{"compound": "HfGaSn", "space_group": "Cmcm", "method": "r2SCAN", "number of 5d electrons per hafnium atom in filled states": 3.2, "Hf 5d-band center vs. E_F (occupied states) [eV]": -2.19, "number of 4s electrons per gallium atom in filled states": 1.1, "Ga 4s-band center vs. E_F (occupied states) [eV]": -6.61, "number of 4p electrons per gallium atom in filled states": 2.3, "Ga 4p-band center vs. E_F (occupied states) [eV]": -3.13}
{"compound": "ytterbium iron garnet (Fe5Yb3O12)", "expt.": "saturation moment per atom = 0.00345 μB (garnet, 0 K)", "method": "r2SCAN+U", "net magnetization [μ_B/atom]": 0.10}
{"compound": "RuHfSi", "space_group": "Ima2", "method": "r2SCAN", "density of electronic states at ε_F [per eV per atom]": 0.32}
{"compound": "CuPt5Fe4", "space_group": "P4/mmm", "method": "r2SCAN", "lightness (L*)": 82, "a* (CIELAB colour)": -2, "CIELAB b*": 0.00, "CIELAB chroma": 2}
{"compound": "BiInGa2S6", "space_group": "C2/c", "method": "r2SCAN + spin-orbit coupling", "spin-splitting energy ΔE (VB) [meV]": 0.00, "coefficient α of the SOC-induced valence-band spin splitting [eV Å]": 0.00, "conduction-band spin splitting Δ_c [meV]": 0.00, "k-linear conduction-band spin-splitting coefficient [eV Å]": 0.00}
{"compound": "Th2Hg", "space_group": "I4/mcm", "method": "r2SCAN", "imaginary part of the dielectric constant due to interband transitions at 0.5 eV": 107, "imaginary part of the dielectric constant due to interband transitions at 0.75 eV": 88, "imaginary part of the dielectric constant due to interband transitions at 1 eV": 65, "imaginary part of the dielectric constant due to interband transitions at 1.25 eV": 46, "imaginary part of the dielectric constant due to interband transitions at 1.5 eV": 37, "imaginary part of the dielectric constant due to interband transitions at 2 eV": 24}
{"compound": "potassium silicide", "space_group": "I4_1/acd", "method": "HSE06", "calculated band gap E_g [eV]": 1.76}
{"compound": "CaAgGa2Al2", "space_group": "P-3m1", "method": "r2SCAN", "density of electronic states at ε_F [per eV per atom]": 0.29}
{"compound": "CoBa2Br6", "space_group": "P2_1/c", "method": "r2SCAN+U+rVV10", "net magnetization [μ_B/atom]": 0.00}
{"compound": "ZnTa4C2P", "space_group": "P-6m2", "method": "r2SCAN", "remark": "metallic, and in good metals electrons carry most of the heat", "κ_e (Wiedemann–Franz, 300 K) [W/m-K]": 22, "B/G": 1.52, "longitudinal sound velocity v_L [km s⁻¹]": 5.54, "speed of sound (transverse waves) [km s⁻¹]": 3.28, "average elastic wave velocity v_m [km s⁻¹]": 3.63, "Debye temp. [K]": 450, "lower limit of lattice thermal conductivity [W/m-K]": 1.2}
{"compound": "KPdF6", "space_group": "R-3m", "method": "r2SCAN", "avg. Bader vol. (K) [Å3]": 18.5, "avg. Bader vol. (Pd) [Å3]": 9.7, "avg. Bader vol. (F) [Å3]": 14.6}
{"compound": "PtPd2As", "space_group": "Cmcm", "method": "r2SCAN", "unscreened intraband plasma energy [eV]": 4.67, "unscreened plasma energy (minimum over polarisation directions) [eV]": 3.90, "localized surface plasmon resonance quality factor −ε_1/ε_2 at 633 nm": 0.18, "solar absorptivity of the opaque material [%]": 41, "luminous transmittance T_lum for a 10 nm thin film [%]": 28, "spectral width of the hyperbolic regime [eV]": 0.00}
{"compound": "GaAuBa3", "space_group": "Fmmm", "method": "r2SCAN", "E_f [eV/atom]": -0.49}
{"compound": "Hf2CTe", "space_group": "P6_3/mmc", "method": "r2SCAN", "E_f [eV/atom]": -0.94}
{"compound": "C24H36F3NO2", "space_group": "P1", "method": "r2SCAN+rVV10", "elastic modulus c11 [GPa]": 16.0, "elastic modulus c12 [GPa]": 7.4, "elastic modulus c13 [GPa]": 8.3, "elastic modulus c22 [GPa]": 17.7, "elastic modulus c23 [GPa]": 7.7, "elastic modulus c33 [GPa]": 20.0}
{"compound": "AgPt2Ca5", "space_group": "I4/mcm", "method": "r2SCAN", "average volume per atom [Å³ per atom]": 27.0}